DFT results

Compound & Case & Functional & Remark & Result \\
\hline
isolated slab with 6 metal-atom layers built from bulk ferroelectric Pca21 ZrO$_{2}$ in the (001) orientation & c as the polar axis, (1×2) cell, adsorbates: 2 OH⁻ (positive face) and 2 H⁺ (negative face), defects per 53 Å² cell: 2 Y_Zr and 1 V_O, dopant site: outermost cation layer at the positive polar face & r2SCAN+rVV10 & not checked against measurements; includes a lasting rearrangement of the host & mean doping-induced bond-vector change in cation layer 1 from the positive polar face 0.74 Å; mean doping-induced bond-vector change in cation layer 2 from the positive polar face 0.27 Å; mean doping-induced bond-vector change in cation layer 3 from the positive polar face 0.08 Å; mean doping-induced bond-vector change in cation layer 4 from the positive polar face 0.03 Å; mean doping-induced bond-vector change in cation layer 5 from the positive polar face 0.02 Å; mean doping-induced bond-vector change in cation layer 6 from the positive polar face 0.01 Å \\
freestanding (101)-oriented tetragonal Hf$_{0.5}$Zr$_{0.5}$O$_{2}$ (P42/nmc) thin film with a thickness of 6 cation layers & indexed on a 3.6 × 3.6 × 5.2 Å cell, Hf and Zr in alternate planes, bare, doped with 1 La for Hf and 1 interstitial H per 45 Å² cell, dopants in the second cation layer & r2SCAN+rVV10 & not checked against measurements; the doped film is only metastable & mean Δ bond vector, doped vs undoped, in cation layer 1 from the dopant-side face 0.58 Å; mean Δ bond vector, doped vs undoped, in cation layer 2 from the dopant-side face 0.46 Å; mean Δ bond vector, doped vs undoped, in cation layer 3 from the dopant-side face 0.15 Å; mean Δ bond vector, doped vs undoped, in cation layer 4 from the dopant-side face 0.04 Å; mean Δ bond vector, doped vs undoped, in cation layer 5 from the dopant-side face 0.02 Å; mean Δ bond vector, doped vs undoped, in cation layer 6 from the dopant-side face 0.01 Å \\